{"formula": "cristobalite-like germanium diselenide", "sg": "#122", "case": "copper interstitial", "xc": "r2SCAN+rVV10", "remark": "this charge state isn't settled", "nearest-neighbor Cu-Se distance (charge state +1) [angstrom]": 2.43, "nearest-neighbor Cu-Se distance (charge state -1) [angstrom]": 2.35}
{"formula": "2H-molybdenum diselenide", "case": "copper interstitial", "xc": "HSE06", "nearest-neighbor Cu-Se distance (charge state +1) [angstrom]": 2.28, "nearest-neighbor Cu-Se distance (charge state 0) [angstrom]": 2.27}
{"formula": "wurtzite cadmium selenide", "case": "copper interstitial", "xc": "DD-RSH-CAM", "nearest-neighbor Cu-Se distance (charge state +1) [angstrom]": 2.44}
{"formula": "arsenic triselenide", "sg": "#12", "case": "copper atom occupying an arsenic lattice site, 4i lattice site, nearest-neighbour shell of 6 Se atoms, mean separation 2.68 Å", "xc": "DD-RSH-CAM", "remark": "this charge state isn't settled", "nearest-neighbor Cu-Se distance (charge state +2) [angstrom]": 2.39, "off-center displacement of Cu (charge state +2) [angstrom]": 0.96, "nearest-neighbor Cu-Se distance (charge state -1) [angstrom]": 2.45, "off-center displacement of Cu (charge state -1) [angstrom]": 0.10, "nearest-neighbor Cu-Se distance (charge state -2) [angstrom]": 2.45, "off-center displacement of Cu (charge state -2) [angstrom]": 0.64}